DFT results

Crystal, Symmetry, Case, Functional, Remark, net magnetic moment μ [Bohr magnetons per atom]
Re1 S4 Se4 V3, "P3m1, no. 156", at 4 GPa, PBE+D3(BJ), -, 0.1
S8 Se2 Sn3 V2, "P3m1, no. 156", "+3% biaxial strain in the (0001) plane, other dimensions held", PBE+D3(BJ), -, 0.1
VW2NbS8, Pmm2, "+2% uniaxial strain along [100], other dimensions held", PBE+D3(BJ), -, 0.1
MnPTe3, C2/m, -, rev-vdW-DF2, -, 0.7
La1 Nd1 Te6, -, 2D sheet, DFT-HSE06, -, 0.4
Fe6 Ga1 Pt1, "P4/mmm, no. 123", -, DFT-PBE, -, 1.8
BaMn2Bi2, I4/mmm, on the lattice of BaMn2Sb2, DFT-PBEsol, -, 0.0
Nb1 O4 Ti1, "I4̄m2, no. 119", -, DFT (LDA), -, 0.1
Mn1 Pd2, "Pnma, no. 62", "+2% biaxial strain in the (001) plane, other dimensions held", DFT-PBEsol, -, 0.0
Cl1 Cr1 Sb1, "P3m1, no. 156", -, DFT (LDA), not the ground state, 1.2
Mo1 S4 V1, "P6̄m2, no. 187", -, PBE+D3(BJ), -, 0.1
Co1 Ni1 Si2, "Pmm2, no. 25", -, DFT-PBEsol, -, 0.1